DFT results

At the r2SCAN+rVV10 level, monoclinic Cs2LiAlTe2Br2 (#13) shows a hole self-trapping energy of 0.07 eV and a separation between the STH level and the top of the valence band of 0.63 eV. At the r2SCAN level, spinel CdGa2O4 shows a hole self-trapping energy of 0.31 eV and a separation between the STH level and the top of the valence band of 0.92 eV. At the r2SCAN level, Li3Zn2Be2Al3S10 (P21) shows a hole self-trapping energy of 0.14 eV and a separation between the STH level and the top of the valence band of 1.02 eV. At the r2SCAN level, CaO (P63/mmc) shows a hole self-trapping energy of 0.39 eV and a separation between the STH level and the top of the valence band of 1.53 eV. At the r2SCAN level, α-Al2O3 (R-3c) shows a hole self-trapping energy of 0.80 eV and a separation between the STH level and the top of the valence band of 2.33 eV. At the r2SCAN level, triclinic (NH4)3NaSn4F12 (#1) shows a hole self-trapping energy of 1.51 eV and a separation between the STH level and the top of the valence band of 3.32 eV. According to r2SCAN, hexagonal ordered Mg0.25Zn0.75O (#186) (remark: no self-trapped carrier was found) has a hole self-trapping energy of 0.00 eV. According to r2SCAN, calcite-type AlBO3 has a hole self-trapping energy of 0.62 eV and a separation between the STH level and the top of the valence band of 1.92 eV. According to r2SCAN+rVV10, hexagonal AlO (#194) (remark: no self-trapped carrier was found) has a hole self-trapping energy of 0.00 eV. According to r2SCAN, α-Cs2MoO4 (#62) has a hole self-trapping energy of 0.89 eV and a separation between the STH level and the top of the valence band of 2.69 eV. At the r2SCAN level, triclinic Y2Be2O5 (#2) shows a hole self-trapping energy of 1.08 eV and a separation between the STH level and the top of the valence band of 2.60 eV. According to r2SCAN, keatite (SiO2) (P43212) has a hole self-trapping energy of 0.77 eV and a separation between the STH level and the top of the valence band of 2.20 eV. At the r2SCAN level, trigonal KBa3Si5B7O24 (#143) shows a hole self-trapping energy of 0.60 eV and a separation between the STH level and the top of the valence band of 2.75 eV. At the r2SCAN+rVV10 level, orthorhombic SnSO4 (#62) shows a hole self-trapping energy of 0.78 eV and a separation between the STH level and the top of the valence band of 2.46 eV. According to r2SCAN, monoclinic ZnWO4 has a hole self-trapping energy of 0.41 eV and a separation between the STH level and the top of the valence band of 1.51 eV. According to r2SCAN, monoclinic Ba4O(O2)3 (#12) has a hole self-trapping energy of 1.14 eV, a separation between the STH level and the top of the valence band of 2.47 eV and a depth of the self-trapped hole level on O of 2.47 eV. According to r2SCAN, Ba8O(O2)7 (I4mm) has a hole self-trapping energy of 1.16 eV, a separation between the STH level and the top of the valence band of 2.57 eV and a depth of the self-trapped hole level on O of 2.57 eV. At the r2SCAN+rVV10 level, Ge3Sb2O9 (P63/m) shows a hole self-trapping energy of 0.10 eV and a separation between the STH level and the top of the valence band of 0.78 eV. According to r2SCAN, monoclinic Ga2(NH2)F5 (#5) has a hole self-trapping energy of 1.33 eV and a separation between the STH level and the top of the valence band of 3.67 eV. According to r2SCAN+rVV10, K8Mg7InOF23 (P4mm) has a hole self-trapping energy of 1.42 eV and a separation between the STH level and the top of the valence band of 2.91 eV. According to r2SCAN, orthorhombic K2CdH4 (#62) has a hole self-trapping energy of 1.27 eV and a separation between the STH level and the top of the valence band of 3.82 eV. At the r2SCAN level, rhombohedral Rb6K2Na3InAl4F24 (#166) shows a hole self-trapping energy of 1.65 eV and a separation between the STH level and the top of the valence band of 3.29 eV. At the r2SCAN level, monoclinic Mg3(AsO4)2 (#14) shows a hole self-trapping energy of 1.04 eV, a separation between the STH level and the top of the valence band of 2.64 eV and a depth of the self-trapped hole level on O of 2.64 eV. According to r2SCAN, wolframite-type MgWO4 has a hole self-trapping energy of 0.72 eV and a separation between the STH level and the top of the valence band of 1.96 eV.